At the AM05 level, CdLa2O6Si in R-3, #148 shows a mean electronic relative permittivity of 4.894, a long-wavelength refractive index (mean over directions) of 2.212 and a birefringence (extraordinary less ordinary index) of -0.074.

At the DFT (PBEsol) level, Rb2Li2MgZnSe4 in C222 shows a mean electronic relative permittivity of 4.758 and a long-wavelength refractive index (mean over directions) of 2.181.

According to DFT (PBEsol), As2Ba4BrI in R-3m, #166 (remark: doubtful) has a mean electronic relative permittivity of 6.404 and a long-wavelength refractive index (mean over directions) of 2.530.

At the DFT (r2SCAN) level, GeN2OTi in Cc, #9 shows a mean electronic relative permittivity of 4.584 and a long-wavelength refractive index (mean over directions) of 2.141.